Q: What does DFT-HSE06 give for monoclinic Mg2SnTa2O8 (C2/c)?
A: The calculated electronic band gap is 3.99 eV.

Q: What does r2SCAN+rVV10 give for monoclinic NaAgCl5 (C2/c)?
A: The calculated electronic band gap is 0.00 eV.

Task: estimate the DFT-HSE06 result for orthorhombic NiF2 (Pbcn).
Answer: calculated electronic band gap 6.07 eV
In experiments on NiF2 (P42/mnm), the band gap is 9.0 eV.

Task: estimate the r2SCAN+rVV10 result for monoclinic Cs2HgZn2Se4 (C2/m).
Answer: calculated electronic band gap 1.29 eV

Q: What does DFT-HSE06 give for monoclinic CuNi2(SeO3)2Cl2 (C2/m)?
A: The calculated electronic band gap is 3.53 eV.

Q: What does DFT-HSE06 give for beta-GeBr4?
A: The calculated electronic band gap is 4.21 eV.

Q: What does DFT-HSE06 give for monoclinic Sr2AgBr5 (C2/c)?
A: The calculated electronic band gap is 3.57 eV.

Q: What does DFT-HSE06 give for monoclinic Ca3Ac2PuN6 (C2/m)?
A: The calculated electronic band gap is 1.73 eV.